orthorhombic V3C in Pmmn was studied in r2SCAN+D3(BJ), where its enthalpy of formation equals -0.39 eV per atom.
orthorhombic V2ZrCrN4 in Pmmm was studied in DFT (r2SCAN), where its enthalpy of formation equals -1.22 eV per atom.
Within PET-OMat-S+D3(BJ) (machine-learned potential), tetragonal MgHfNi2Bi2 in I-42d is found to have an enthalpy of formation of -0.33 eV per atom.
Ba2MoO4 in I4/mmm was studied in hybrid DFT (HSE06) (remark: doubtful: it includes the strain energy of another functional's geometry), where its enthalpy of formation equals -2.41 eV per atom.
Within DFT (r2SCAN), orthorhombic Ba3LaRuZnO8 in Amm2 is found to have an enthalpy of formation of -2.58 eV per atom.
Within hybrid DFT (HSE06), tetragonal Nb3WMo4 in P4/mmm is found to have an enthalpy of formation of -0.13 eV per atom.
monoclinic Nb2Te3 in P2_1/m was studied in r2SCAN+D3(BJ)-ATM (remark: doubtful: it includes the strain energy of another functional's geometry), where its enthalpy of formation equals -0.53 eV per atom.
Within MS2, hexagonal Y3MnAl3SiGe in P-6 is found to have an enthalpy of formation of -0.66 eV per atom.
Within DFT-PBEsol, cubic Fe3CoN4 in P-43m is found to have an enthalpy of formation of -0.27 eV per atom.
In2Al2GaP4As in Imm2 was studied in PET-OMAD-S (machine-learned potential), where its enthalpy of formation equals -0.37 eV per atom.
hexagonal CrMo2CN2 in P-6m2 was studied in r2SCAN+rVV10, where its enthalpy of formation equals -0.43 eV per atom.
Within DFT-PBEsol, orthorhombic SrAuGa2Sn in Imm2 is found to have an enthalpy of formation of -0.54 eV per atom.
tetragonal IrNiCuAlGa2 in I4mm was studied in DFT (r2SCAN), where its enthalpy of formation equals -0.40 eV per atom.
orthorhombic Cu4Zn2SnGeSe8 in Amm2 was studied in DFT (r2SCAN), where its enthalpy of formation equals -0.45 eV per atom.
RhAl8 in I4/mmm was studied in r2SCAN+SOC, where its enthalpy of formation equals -0.23 eV per atom.
Within N12, orthorhombic Pd2CdIn5 in Amm2 (remark: doubtful: it relaxed to a cell whose proportions differ from the given one's by over 8%) is found to have an enthalpy of formation of -0.30 eV per atom.